Formula & Space group & Method & Result \\
\hline
Al3Ga4La2 & Cmce & r²SCAN & mean Bader charge on lanthanum atoms 1.30 e; mean Bader charge on gallium atoms -1.13 e; mean Bader charge on aluminum atoms 0.64 e \\
LaNiSi & P213 & r²SCAN & mean Bader charge on lanthanum atoms 1.43 e; mean Bader charge on nickel atoms -1.01 e; mean Bader charge on silicon atoms -0.41 e \\
MgTi4 & Immm & r²SCAN & mean Bader charge on magnesium atoms 1.32 e; mean Bader charge on titanium atoms -0.33 e \\
Al7La3Ni2 & R-3m & r²SCAN & mean Bader charge on lanthanum atoms 1.16 e; mean Bader charge on nickel atoms -2.24 e; mean Bader charge on aluminum atoms 0.14 e \\
K4PaS8Y3 & R-3m & r2SCAN+rVV10 & mean Bader charge on potassium atoms 0.80 e; mean Bader charge on yttrium atoms 1.99 e; mean Bader charge on protactinium atoms 2.13 e; mean Bader charge on sulfur atoms -1.41 e \\
BaGe2Mg6 & P4/mmm & r²SCAN & mean Bader charge on barium atoms 1.21 e; mean Bader charge on magnesium atoms 0.57 e; mean Bader charge on germanium atoms -2.30 e \\
ordered Ta0.25Nb0.75Se2 & Pm & r2SCAN+rVV10 & mean Bader charge on tantalum atoms 1.67 e; mean Bader charge on niobium atoms 1.52 e; mean Bader charge on selenium atoms -0.78 e \\
Ca5Ga2N4 & Cmce & r²SCAN & mean Bader charge on calcium atoms 1.39 e; mean Bader charge on gallium atoms 0.41 e; mean Bader charge on nitrogen atoms -1.88 e \\
AsInSi & Imm2 & r2SCAN+rVV10 & mean Bader charge on indium atoms 0.69 e; mean Bader charge on silicon atoms 0.27 e; mean Bader charge on arsenic atoms -0.96 e \\
La2Ni3CuGa4 & P-4m2 & r²SCAN & mean Bader charge on lanthanum atoms 1.52 e; mean Bader charge on nickel atoms -0.65 e; mean Bader charge on copper atoms -0.41 e; mean Bader charge on gallium atoms -0.17 e \\
rock-salt CaSe & Fm-3m & r2SCAN+rVV10 & mean Bader charge on calcium atoms 1.50 e; mean Bader charge on selenium atoms -1.50 e \\
O12Ru3Sr & R3c & r²SCAN & mean Bader charge on strontium atoms 1.69 e; mean Bader charge on ruthenium atoms 2.33 e; mean Bader charge on oxygen atoms -0.72 e \\
C5H6N3Br & P-1 & r2SCAN+rVV10 & mean Bader charge on carbon atoms 0.63 e; mean Bader charge on hydrogen atoms 0.14 e; mean Bader charge on nitrogen atoms -1.29 e; mean Bader charge on bromine atoms -0.09 e \\
Dy2Se3 & Pnma & r²SCAN & mean Bader charge on dysprosium atoms 1.88 e; mean Bader charge on selenium atoms -1.25 e \\
Al3Ga2Zn2 & C2/m & r²SCAN & mean Bader charge on zinc atoms -0.27 e; mean Bader charge on gallium atoms -0.38 e; mean Bader charge on aluminum atoms 0.43 e \\
AlCu6Si & Pmm2 & r²SCAN & mean Bader charge on copper atoms -0.28 e; mean Bader charge on aluminum atoms 1.64 e; mean Bader charge on silicon atoms 0.05 e \\
Co2Pd2Zr7 & Imm2 & r²SCAN & mean Bader charge on zirconium atoms 1.10 e; mean Bader charge on cobalt atoms -2.11 e; mean Bader charge on palladium atoms -1.74 e \\
CuIn5Rh6 & Cmmm & r²SCAN & mean Bader charge on rhodium atoms -0.62 e; mean Bader charge on copper atoms 0.18 e; mean Bader charge on indium atoms 0.71 e \\
ordered Ti2In0.5Al0.5 & C2/m & r²SCAN & mean Bader charge on titanium atoms 0.53 e; mean Bader charge on indium atoms -1.15 e; mean Bader charge on aluminum atoms -0.96 e \\
AlMg3Sb3 & Pnma & r²SCAN & mean Bader charge on magnesium atoms 1.59 e; mean Bader charge on aluminum atoms 1.66 e; mean Bader charge on antimony atoms -2.14 e \\
In8Mg2Zn & P4/mmm & r²SCAN & mean Bader charge on magnesium atoms 1.43 e; mean Bader charge on zinc atoms -0.15 e; mean Bader charge on indium atoms -0.34 e \\
HfLi3Pu2Se6 & C2/m & r²SCAN & mean Bader charge on lithium atoms 0.91 e; mean Bader charge on plutonium atoms 1.61 e; mean Bader charge on hafnium atoms 2.06 e; mean Bader charge on selenium atoms -1.33 e \\
Lu2Zn17 & P63/mmc & r²SCAN & mean Bader charge on lutetium atoms 1.60 e; mean Bader charge on zinc atoms -0.19 e \\
Ir2MgTa2 & P4/mbm & r²SCAN & mean Bader charge on magnesium atoms 1.50 e; mean Bader charge on tantalum atoms 1.26 e; mean Bader charge on iridium atoms -1.97 e \\